1. amorphous TiO2 surface bearing 4.1 OH groups per nm², reaction O-H* + MoO2Cl2 → O-MoOCl2(OH)*, 1.46 nm² supercell: ωB97M-V//r2SCAN+rVV10 (remark: not checked against measurements; one patch of a glass that a learned potential made) final-state energy with products adsorbed, relative to reactants at infinite separation -1.10 eV
2. elementary step BHCl* + * → BCl* + H* on Mo(110): RPBE//rev-vdW-DF2 (remark: not checked against measurements) reaction energy at infinite separation of the adsorbed species -0.21 eV
3. bare Cu(110), etch step CCl4(g) → CCl2 (on 2 Cu) + 2 Cl (each on 2 Cu), where the CCl2 is held only through its Cl, with no bond from its C to the surface (CCl4 breaking its C-Cl bond), 1.08 nm² cell: RPBE//r2SCAN+rVV10 (remark: not checked against measurements; a far lower form of the product probably exists; a structure isn't fully relaxed) reaction energy relative to the separated reactants -0.83 eV
4. reaction H2* → 2 H* on Al-terminated RuAl(100) precovered with 14.9 F per nm², surface cell area 1.07 nm²: r2SCAN+rVV10//rev-vdW-DF2 (remark: not checked against measurements; the surface itself rearranges) reaction energy at infinite separation of the adsorbed species -0.94 eV
5. amorphous InGaZnO4 with 6.9 OH groups per square nanometer, reaction O-H* + Si2Cl6 → O-Si(SiCl3)Cl2* + HCl (first ligand exchange; SiCl3 = trichlorosilyl), 1.16 nm² surface cell: ωB97M-V//r2SCAN+rVV10 (remark: not checked against measurements; one patch of a glass that a learned potential made) reaction energy after desorption of the gaseous product, relative to the separated reactants -0.93 eV, reaction energy from separated reactants to separated products, best site found -1.19 eV, product-complex energy relative to the separated reactants (products adsorbed, not yet desorbed) -1.36 eV, product desorption energy 0.42 eV
6. Nb(110) with 3.3 F per nm² on its terrace, etch step *NbF + *F → NbF2(g) (the Nb is an adatom, and takes F from the terrace), 1.23 nm² cell: rev-vdW-DF2//r2SCAN+rVV10 (remark: not checked against measurements; the open-shell product is less sure) ΔE_rxn including desorption of the products 4.09 eV, E_des of the gaseous product 3.56 eV, desorption energy of the gas-phase product from its most stable adsorbed configuration found 4.47 eV
7. mono-F-terminated Si(100)-(2×1) (one F bonded to each dimer atom), etch step (*Si)2GeF2 + F2(g) → (*Si)GeF3 + *SiF (F2 breaking the Ge-Si back bond; once the site has reacted with 1 F2; Ge in place of the reacting Si atom), 1.18 nm² surface cell: HSE06-D3(BJ)//r2SCAN+rVV10 (remark: not checked against measurements; a ligand bridges two atoms, which the equation doesn't show; other bonds change too) reaction energy relative to the separated reactants -5.61 eV
8. reaction W((CH3)3CN)2(N(CH3)2)* → W((CH3)3CN)(N(CH3)2)* + (CH3)3CN* on W(110): rev-vdW-DF2 (remark: this method puts whole depositions too far uphill) reaction energy at infinite separation of the adsorbed species -1.21 eV
9. amorphous SiO2 surface bearing 4.1 OH per square nanometer, etch step (*O)2SiF2 + NH3(g) → (*O)SiF2(NH2) + *OH (NH3 breaking the Si-O back bond; once the site has reacted with 1 HF), 1.45 nm² slab cell, reaction at the Si with starting bonds of 1.57 and 1.58 Å to F and 1.59 and 1.61 Å to O, of which the 1.59 Å one is cleaved: r2SCAN+rVV10 (remark: not checked against measurements; one patch of a glass that a learned potential made; one site of one small amorphous model; other bonds change too; the surface is metastable, as it has a lower form) product energy relative to the separated reactants -0.03 eV
10. H loss from cyclo[CH(CH2CH3)CH2CH2CH2CH2]* to the surface, giving cyclo[C(CH2CH3)CH2CH2CH2CH2]* + H*, on Al/Ni-terminated NiAl(110): r2SCAN+rVV10//rev-vdW-DF2 (remark: not checked against measurements) reaction energy at infinite separation of the adsorbed species 0.84 eV
11. amorphous SiBCN with 8 at.% H (Si28B24N54C8H10 model), reaction B-C + H2 → B-H + H-C of one molecule with one B-C bond, cleavage of one 1.64 Å bond selected for a low-lying TS, attacked B coordinated to 1 N and 2 C, departing C to 2 B and 2 Si at 91°, 117° and 121° relative to the cleaved bond: PBE0-D3(BJ) on r2SCAN+rVV10 geometries (remark: the same calculation in r2SCAN+rVV10 missed its lab check on reaction energies; the glass is a bond-switching model; this glass's gap and easiest reactions may be those of defects) ΔE_rxn (vs. free molecule + empty glass, negative = favourable) -1.19 eV
12. loss of one H atom from adsorbed N2H4 to the Rh(111) surface, leaving NH2NH* and H*, at a CH2CHCH2 precoverage of 3.0 per nm², surface cell area 1.01 nm²: rev-vdW-DF2 (remark: not checked against measurements) reaction energy at infinite separation of the adsorbed species -0.45 eV
13. the reaction SiI2* → SiI* + I* on Si-terminated MnP-type RhSi(011) (axes b < a < c): RPBE//rev-vdW-DF2 (remark: not checked against measurements) reaction energy at infinite separation of the adsorbed species -0.13 eV
14. clean Pt(111), reaction Hf(NMe2)4 → C8H23HfN4* + H* (by C-H scission; Hf(NMe2)4 = tetrakis(dimethylamido)hafnium) at a full inhibitor layer of butanethiol (bound by BuSH → C4H9S* + ½ H2; 5.4 per nm²), less one molecule per cell,, 1.67 nm² supercell: optB88-vdW//r2SCAN+rVV10 (remark: not checked against measurements; a product has no bond to the surface, and might desorb) final-state energy with products adsorbed, relative to reactants at infinite separation 0.19 eV
15. 2×1-reconstructed Si(001) with rebonded SB steps, otherwise H-terminated, reaction CH3* + H* → CH4(g) (recombinative desorption) at the two atoms of the upper terrace's last dimer (Si-CH3 and Ge-H), 4.73 nm² surface cell: HSE06-D3(BJ)//r2SCAN+rVV10 with a CCSD(T) cluster correction (remark: not checked against measurements) energy change of reaction, final state = separated products 1.54 eV, reaction energy ΔE before by-product desorption, products adsorbed 1.38 eV, product desorption energy 0.17 eV
16. surface reaction CH3CCHCCH_ads → CH3CCHC_ads + CH_ads at the Ni/Si-terminated (111) surface of NiSi: optB88-vdW//rev-vdW-DF2 (remark: not checked against measurements) reaction energy at infinite separation of the adsorbed species 0.30 eV
17. reaction CoCp2* + H* → Co(Cp)* + CpH* on Al/Co-terminated CoAl(110): rev-vdW-DF2 (remark: this method puts whole depositions too far uphill; the program warned about an electronic state) reaction energy at infinite separation of the adsorbed species -1.41 eV
18. elementary step CH3N* + * → CH2N* + H* on Ir(111): rev-vdW-DF2 (remark: not checked against measurements) reaction energy at infinite separation of the adsorbed species 0.18 eV
19. SiH3SiH2SiH2* → SiH3SiH2* + SiH2* on the Si-terminated TiSi(210) surface (b < c < a): r2SCAN+rVV10//rev-vdW-DF2 (remark: not checked against measurements; an adsorbate has partly split) reaction energy at infinite separation of the adsorbed species -0.23 eV
20. amorphous HfO2 with 6.7 OH per nm², reaction O-H* + Ru(EtCp)2 → O-Ru(EtCp)* + EtCpH (Ru(EtCp)2 = bis(ethylcyclopentadienyl)ruthenium) at a full inhibitor layer of acetic acid (bound by AcOH + OH* → C2H3O2* + H2O; 6.7 per nm²), less one molecule per cell,, 1.19 nm² cell: optB88-vdW//r2SCAN+rVV10 (remark: not checked against measurements; a surface atom is drawn up, over an unknown barrier; one patch of a glass that a learned potential made; other bonds change too) final-state energy with products adsorbed, relative to reactants at infinite separation 0.89 eV, overall energy change of reaction from isolated reactants to isolated products 2.19 eV
21. reaction Al(CH3CH(CH3)O)(CH3)* → Al(CH3CH(CH3)O)* + CH3* on Al-terminated γ-TiAl(110): rev-vdW-DF2 (remark: this method puts whole depositions too far uphill) reaction energy at infinite separation of the adsorbed species 0.91 eV
22. bare Ru(0001), reaction [CH3S]* + HfCp(NMe2)3 → NMe2* + [CH3S]Hf(C5H5)(NMe2)2 (HfCp(NMe2)3 = (cyclopentadienyl)tris(dimethylamido)hafnium) at a full inhibitor layer of methanethiol (bound by MeSH → CH3S* + ½ H2; 6.3 per nm²), less one molecule per cell,, 1.57 nm² cell: r2SCAN+rVV10 (remark: not checked against measurements) final-state energy with products adsorbed, relative to reactants at infinite separation 1.38 eV
23. (0001) facet of wurtzite-type ZnO bearing 5.6 bridging hydroxyl (OH) groups per square nanometer, reaction MoO2Cl2 → MoO2Cl* + Cl*, 1.08 nm² supercell: HSE06-D3(BJ)//r2SCAN+rVV10 (remark: not checked against measurements; other bonds change too; the polar slab has an unscreened field) final-state energy with products adsorbed, relative to reactants at infinite separation -3.86 eV
24. hydroxylated rutile SnO2(110), with 4.7 terminal OH and 4.7 bridging OH per nm², reaction O-H* + InEt3 → O-InEt2* + C2H6 (first ligand exchange), 1.29 nm² cell: RPBE//r2SCAN+rVV10 (remark: not checked against measurements; sensitive to the slab's thickness) reaction energy from separated reactants to separated products, best site found -1.33 eV
25. amorphous Si3N4 with surface densities of 4.3 NH2 and 4.3 NH per nm², reaction ethanedithiol → C2H5S2* + H* (by S-H scission, opening one of the surface's Si-N bonds; ethanedithiol = 1,2-ethanedithiol), 1.16 nm² supercell: r2SCAN+rVV10 (remark: not checked against measurements; its edge-sharing tetrahedra may be unusually reactive; one patch of a glass that a learned potential made; the slab has a lower form) final-state energy with products adsorbed, relative to reactants at infinite separation -0.71 eV
26. disordered RuO2 layer on Ru(0001), with 3.8 OH per nm² (a model of ruthenium's native oxide), reaction O-[C3H9Si]* + Hf(NMe2)4 → O-Hf(NMe2)3* + [C3H9Si]NMe2 (Hf(NMe2)4 = tetrakis(dimethylamido)hafnium) at a full inhibitor layer of (dimethylamino)trimethylsilane (bound by SiMe3(NMe2) + H* → SiC3H9* + C2H7N; 2.5 per nm²), less one molecule per cell,, 1.57 nm² cell: r2SCAN+rVV10 (remark: not checked against measurements; its electronic state is in doubt; one patch of a glass that a learned potential made; other bonds change too) overall energy change of reaction from isolated reactants to isolated products -1.18 eV
27. Al(C2H5)3F* → Al(C2H5)3* + F* on Al/Rh-terminated RhAl(110): rev-vdW-DF2 (remark: this method puts whole depositions too far uphill; a bond is so stretched that an adsorbate may be little more than its pieces) reaction energy at infinite separation of the adsorbed species 0.52 eV
28. phosphosilicate glass (PSG) with P:Si = 1:8 (Si32P4O74 model), reaction P-O + HF → P-F + H-O of one molecule with one P-O bond, one typical scissile bond of 1.55 Å, first coordination shell of the attacked P: 4 O, of the leaving O: 1 P and 1 Si subtending 147°: PBE0-D3(BJ) on r2SCAN+rVV10 geometries (remark: the same calculation in r2SCAN+rVV10 missed its lab check on reaction energies; the glass is a bond-switching model) ΔE_rxn (vs. free molecule + empty glass, negative = favourable) 0.02 eV
29. Al(N(CH3)2)Br* → Al(N(CH3)2)* + Br* on Al-terminated Al3Ti(110): r2SCAN+rVV10//rev-vdW-DF2 (remark: this method puts whole depositions too far uphill) reaction energy at infinite separation of the adsorbed species 0.93 eV
30. elementary step CH2* + * → CH* + H* on Co(0001): r2SCAN+rVV10//rev-vdW-DF2 (remark: not checked against measurements) reaction energy at infinite separation of the adsorbed species -0.24 eV
31. the reaction HCl* → Cl* + H* on Si-terminated C54-TiSi2(111) precovered with 7.3 Cl per nm², 1.36 nm² cell: r2SCAN+rVV10//rev-vdW-DF2 (remark: not checked against measurements; the surface itself rearranges; the layer rearranges into a lower form than its reference; an adsorbed state may be short-lived; the layer has a lower arrangement that the search missed; may include a further rebuilding of the surface) reaction energy at infinite separation of the adsorbed species -1.17 eV
32. C2H5* decomposition to CH3* + CH2* on an Ni-terminated δ-Ni2Si(100) slab with axes labelled so that b < a < c: r2SCAN+rVV10//rev-vdW-DF2 (remark: not checked against measurements) reaction energy at infinite separation of the adsorbed species 0.32 eV